Calculated properties

clean (10-10) facet of GaN, ordered monolayer of the thiol C11H24OS (R-SH → RS* + H*, R = 11-hydroxyundecyl, H* on a surface anion) by optB88-vdW on rev-vdW-DF2 geometries (remark: not checked against measurements; a small difference, which magnifies errors) => reaction energy per added molecule (on going from 2.43 to 3.04 per nm², negative if favourable) -4.5 eV, reaction energy per added molecule (on going from 3.04 to 4.06 per nm², negative if favourable) -4.4 eV
bare Ta(110), ordered monolayer of the amine C12H27N (R-NH2 → RNH2*, R = dodecyl) by rev-vdW-DF2 (remark: not checked against measurements; a small difference, which magnifies errors) => reaction energy per added molecule (on going from 3.72 to 4.35 per nm², negative if favourable) -1.4 eV, reaction energy per added molecule (on going from 4.35 to 5.21 per nm², negative if favourable) -1.6 eV
clean (110) facet of RuAl, ordered monolayer of the phosphonic acid C2H7O3P (R-PO(OH)2 → RPO3H* + ½ H2, R = ethyl) by optB88-vdW on rev-vdW-DF2 geometries (remark: not checked against measurements; r2SCAN+rVV10's magnetism here may be an artefact; a small difference, which magnifies errors) => reaction energy per added molecule (on going from 3.19 to 3.99 per nm², negative if favourable) -2.3 eV
clean (10-10) facet of AlN, ordered monolayer of the phosphonic acid C2H7O3P (R-PO(OH)2 → RPO3H* + H*, R = ethyl, H* on a surface anion) by rev-vdW-DF2 (remark: not checked against measurements; a small difference, which magnifies errors; at one density or more, protons moved, so the layer isn't quite the equation's product; at one density or more, the molecules pull a cation off the surface, and may etch it) => reaction energy per added molecule (on going from 3.24 to 4.32 per nm², negative if favourable) -2.9 eV
clean (110) facet of NiAl, ordered monolayer of the thiol C6H5F9S (R-SH → RS* + ½ H2, R = 1H,1H,2H,2H-perfluorohexyl) by r²SCAN+rVV10 on rev-vdW-DF2 geometries (remark: not checked against measurements; a small difference, which magnifies errors) => reaction energy per added molecule (on going from 2.47 to 2.89 per nm², negative if favourable) -2.2 eV, reaction energy per added molecule (on going from 2.89 to 3.46 per nm², negative if favourable) -1.9 eV
hydroxylated (-111) surface of monoclinic ZrO2, with 4.5 bridging OH per square nanometre, ordered monolayer of the silanetriol C18H40O3Si (O-H* + R-Si(OH)3 → O-Si(OH)2R* + H2O, R = octadecyl) by rev-vdW-DF2 (remark: not checked against measurements; the silanes aren't cross-linked; a small difference, which magnifies errors; at one density or more, includes a rearrangement of the surface; at one density or more, protons moved, so the layer isn't quite the equation's product) => reaction energy per added molecule (on going from 2.25 to 4.51 per nm², negative if favourable) -2.0 eV
adsorbate-free Pt(111) surface, ordered monolayer of the phosphonic acid C6H7O3P (R-PO(OH)2 → RPO3H* + ½ H2, R = phenyl) by optB88-vdW on rev-vdW-DF2 geometries (remark: not checked against measurements; a small difference, which magnifies errors) => reaction energy per added molecule (on going from 3.75 to 4.28 per nm², negative if favourable) -1.0 eV
bare rutile TiO2(110), ordered monolayer of the phosphonic acid C2H7O3P (R-PO(OH)2 → RPO3H* + H*, R = ethyl, H* on a surface anion) by r²SCAN+rVV10 on rev-vdW-DF2 geometries (remark: not checked against measurements; sensitive to the slab's thickness; a small difference, which magnifies errors; at one density or more, protons moved, so the layer isn't quite the equation's product) => reaction energy per added molecule (on going from 2.61 to 3.49 per nm², negative if favourable) -2.0 eV
bare RuO2(110), ordered monolayer of the phosphonic acid C4H11O3P (R-PO(OH)2 → RPO3H* + H*, R = butyl, H* on a surface anion) by optB88-vdW on rev-vdW-DF2 geometries (remark: not checked against measurements; r2SCAN+rVV10's magnetism here may be an artefact; a small difference, which magnifies errors; at one density or more, not every molecule is bonded to the surface; at one density or more, a proton has passed between the heads, so the equation gives their average form; at one density or more, without spin, though the layer may be magnetic) => reaction energy per added molecule (on going from 3.40 to 5.10 per nm², negative if favourable) -1.7 eV
adsorbate-free Ti(0001) surface, ordered monolayer of the phosphonic acid C10H6F17O3P (R-PO(OH)2 → RPO3H* + ½ H2, R = 1H,1H,2H,2H-perfluorodecyl) by optB88-vdW on rev-vdW-DF2 geometries (remark: not checked against measurements; r2SCAN+rVV10's magnetism here may be an artefact; a small difference, which magnifies errors; at one density or more, a packing that reacted further is lower, so the layer may not last; at one density or more, without spin, though the layer may be magnetic) => reaction energy per added molecule (on going from 2.25 to 2.69 per nm², negative if favourable) -5.2 eV
clean θ-TaN(0001) slab terminated in Ta, ordered monolayer of the amine C10H6F17N (R-NH2 → RNH2*, R = 1H,1H,2H,2H-perfluorodecyl) by rev-vdW-DF2 (remark: not checked against measurements; the uncoated surface has a lower, rebuilt form; a small difference, which magnifies errors) => reaction energy per added molecule (on going from 2.69 to 3.36 per nm², negative if favourable) -2.3 eV, reaction energy per added molecule (on going from 3.36 to 3.84 per nm², negative if favourable) -1.5 eV
bare α-Al2O3(1-102) slab, ordered monolayer of the alcohol C12H26O (R-OH → RO* + H*, R = dodecyl, H* on a surface anion) by rev-vdW-DF2 (remark: not checked against measurements; a small difference, which magnifies errors) => reaction energy per added molecule (on going from 2.74 to 4.11 per nm², negative if favourable) -3.1 eV
clean (100) facet of TiC, ordered monolayer of the phosphonic acid C6H7O3P (R-PO(OH)2 → RPO3H* + ½ H2, R = phenyl) by r²SCAN+rVV10 on rev-vdW-DF2 geometries (remark: not checked against measurements; a small difference, which magnifies errors) => reaction energy per added molecule (on going from 3.06 to 3.57 per nm², negative if favourable) -3.0 eV, reaction energy per added molecule (on going from 3.57 to 4.29 per nm², negative if favourable) -2.0 eV
bare tetragonal SrTiO3(001), TiO2-ended, ordered monolayer of the carboxylic acid C19H38O2 (R-COOH → RCOO* + H*, R = octadecyl, H* on a surface anion) by r²SCAN+rVV10 on rev-vdW-DF2 geometries (remark: not checked against measurements; a small difference, which magnifies errors) => reaction energy per added molecule (on going from 3.30 to 4.95 per nm², negative if favourable) -2.6 eV